Calculated properties

At the RPBE//rev-vdW-DF2 level, the formation of Ru(s) and 2 O2(g) from RuO4(g) (remark: this method missed its lab check, putting depositions too far uphill) shows a reaction energy from total electronic energies of 3.46 eV, a reaction Gibbs energy at 200 °C with all gaseous species at partial pressures of 1 bar of 2.68 eV, a reaction Gibbs energy at 300 °C with all gaseous species at partial pressures of 1 bar of 2.52 eV and a reaction Gibbs energy at 400 °C with all gaseous species at partial pressures of 1 bar of 2.37 eV.

At the PBE0-D3(BJ)//ωB97X-D3(BJ) level, the gas-phase ion-pair formation e⁻ + GaHMe → GaH⁺ + CH3⁻ + e⁻ (remark: not checked against measurements) shows a thermochemical onset at 0 K of 9.95 eV.

According to RPBE on r2SCAN geometries, a primary knock-on nitrogen atom in Si2N2O (sinoite-type, a > b > c, coordinated by 3 Si, 200-atom cell, T = 0 K, initial velocity along [0.34 0.45 -1], 51° from a bond vector toward a neighbor, aimed to miss the Si atom 1.1 Å ahead by 1.3 Å, one run at a recoil energy of 17.2 eV) (remark: not checked against measurements) has a max. PE over trajectory frames (perfect lattice taken as zero) of 13.79 eV.

According to PBEsol at r2SCAN's lattice, the H_i-Mg_Al associate in α-Al2O3 [R-3c, rhombohedral] (charge 0, C1 symmetry, local vibrational mode: the 2nd highest of 3, a bend or wag of H across its bond to O) has a harm. freq. of 1364 cm⁻¹.

According to PBEsol on r2SCAN geometries, a Hf_Mo center in Mo [Im-3m, cubic] (remark: not checked against measurements) has an impurity formation energy of Hf with μ_Hf = E_bulk(Hf) of -0.41 eV.

According to optB88-vdW//rev-vdW-DF2, CH2NH2(ads) → CH2NH(ads) + H(ads) on the Cu(111) surface (remark: the same calculation in rev-vdW-DF2 missed its lab check) has a forward activation barrier from the adsorbed reactant of 1.16 eV.

At the r2SCAN + a Boltzmann size-effect model level, NbPd2 [Immm] ((110) top surface, current in that plane and perpendicular to [1-10], single crystal with fully diffuse surfaces) (remark: not checked against measurements; its bulk resistivity comes from a calculation that missed its lab check) shows an electrical resistivity at T = 295 K for a square cross-section interconnect line with 5 nm width of 52.3 μΩ·cm, an electrical resistivity at T = 295 K for a square cross-section interconnect line with 10 nm width of 36.6 μΩ·cm and an electrical resistivity at T = 295 K for a square cross-section interconnect line with 20 nm width of 28.4 μΩ·cm.

According to PBEsol, interstitial Ca in Al2Ca [Fd-3m] (remark: the same calculation in r2SCAN missed its lab check on diffusion in compounds; its lowest form is Ca on Al's site plus Al interstitial; a lower path may exist) has an E_mig of 0.77 eV, an activation enthalpy of diffusion, ΔHf + ΔHm, at stoichiometry and 300 °C of 4.70 eV and an activation energy for migration, measured from the lowest-lying metastable configuration on the path of 0.05 eV.

At the HSE06 on r2SCAN+rVV10 geometries level, a slab model of the monoclinic Hf0.5Zr0.5O2 (100) surface (P21/c, free-standing, 6 cation layers) (interleaved Hf and Zr planes, top and bottom surfaces each with 2 HF adsorbed per 27 Å² cell) (remark: not checked against measurements; sensitive to the arrangement of H) shows an absolute value of the vacuum-level discontinuity across the film of 0.00 eV and an IE shift vs. bare film (from bulk Ev, avg. of both faces) of 0.19 eV.

At the ωB97M-V/SMD//B3LYP-D4 level, NH3-assisted hydrolysis of the Si–N bond in the silicon nitride cluster model Si(NH2)3-NH2 in aqueous solution (3 additional explicit water molecules, 1 M etchant, associative mechanism) (remark: this method missed its lab check) shows a Gibbs free energy of association of the separated reactants into the reactant complex at 25 °C of 18.0 kJ/mol, a Gibbs free energy of the first intermediate (adduct) relative to the separated reactants at 25 °C of 70.6 kJ/mol, a G(INT2, adduct) − G(separated reactants) at 25 °C of 1.7 kJ/mol, a Gibbs energy ΔG at 25 °C of the third intermediate (an adduct) referenced to infinitely separated reactants of 3.4 kJ/mol, a free energy at 25 °C of the third activated complex (cleavage of the Si-N bond) with the separated reactants taken as zero of 3.5 kJ/mol and a relative free energy of the product complex (PC) at 25 °C, with the sum of the isolated reactants set to zero of -45.6 kJ/mol.

According to PBEsol, a stack of amorphous Al2O3 between TiN(001) electrodes with 5.2 more O per nm² (remark: one small model of the interface) has a Bader electron transfer from oxide to electrode per interface area of -4.81 per nm².

According to HSE06, interstitial C near the interface of SiO2 on the polar faces of 4H-SiC (0.9 Å deep in a-SiO2 on C-face 4H-SiC (000-1), interface 2, bonded to 2 O and 1 Si in charge state +1, to 2 O and 2 Si in charge state -2) (remark: one site in one model; one charge is only metastable; includes a wider rearrangement of the stack; the defect moves or rebonds away from this site; its depth differs with its charge; this method missed its lab check) has an Et − Ev (0/-1), 4H-SiC of 3.39 eV, a depth of the 0/-1 charge transition level below the conduction band edge of 4H-SiC of -0.26 eV, a defect level (0/-1) above EV of a-SiO2 of 5.70 eV and a thermodynamic transition level (0/-1), energy below the conduction band minimum of amorphous SiO2 of 1.77 eV.